DFT results

Within DFT-r2SCAN, tetragonal CuIrCaGe2 (I-4m2, no. 119) is found to have a magnitude of the Cu quadrupole coupling constant of 15.1 MHz, a highest pure quadrupole resonance frequency of copper of 7.54 MHz, a Vzz(Ge) of -6.64 ×10²¹ V/m², an asymmetry parameter η of the Ge EFG tensor of 0.48, a magnitude of the Ge quadrupole coupling constant of 31.5 MHz and a highest pure quadrupole resonance frequency of germanium of 5.15 MHz.
Within DFT-r2SCAN, monoclinic Ga2Zn2Cu2Sc (C2/m, no. 12) is found to have a magnitude of the Cu quadrupole coupling constant of 6.81 MHz, a highest pure quadrupole resonance frequency of copper of 3.66 MHz, a Vzz(Zn) of 3.70 ×10²¹ V/m², an asymmetry parameter η of the Zn EFG tensor of 0.41, a magnitude of the Zn quadrupole coupling constant of 10.9 MHz and a highest pure quadrupole resonance frequency of zinc of 3.18 MHz.